DFT results

* Mg5Sc3 (Cmmm), neutral Mg vacancy (site 3 of 3), 32-atom cell: HSE06 D(E) averaged from about 0.4 eV below to about 0.4 eV above E_F 0.690 states/eV per atom
* MgAg2Cu intermetallic (Fm-3m, no. 225), (110) surface plane, 11.1 Å film: r²SCAN work function φ 4.3 eV
* ZrCuSn intermetallic (P-6m2, no. 187), (11-20) surface plane, 6.6 Å film: HSE06 theoretical E_g 0.0 eV
* YSb4Te7 (P-3m1), Bi substituting for Sb (3-fold site), 1 in 12: LDA D(E) averaged from about 0.4 eV below to about 0.4 eV above E_F 0.385 states/eV per atom
* niobium disulfide (NbS2), substitutional selenium impurity at the sulfur site (Se_S) in a sheet, 1 in 24: GAM D(E) averaged from about 0.4 eV below to about 0.4 eV above E_F 0.321 states/eV per atom
* MgLa12In3 intermetallic (P4/mmm, no. 123), substitutional hafnium impurity at the lanthanum site (Hf_La) (site 2 of 5), 8.33% Hf: rMGGAC D(E) averaged from about 0.4 eV below to about 0.4 eV above E_F 1.200 states/eV per atom
* Al3B2As5 (Imm2, no. 44), (100) surface plane, 7.4 Å film: PET-OMat-S+D3(BJ) (machine-learned potential) γ_surf 1.0 J m-2
* Mn2CoNi9 intermetallic (P4/mmm, no. 123), substitutional vanadium impurity at the manganese site, 1 in 8: r²SCAN (remark: doubtful) D(E) averaged from about 0.4 eV below to about 0.4 eV above E_F 0.770 states/eV per atom, near-E_F spin polarization -50.40 %, net spin magnetic moment per cell 56.93 μB, largest atomic spin magnetic moment 3.697 μB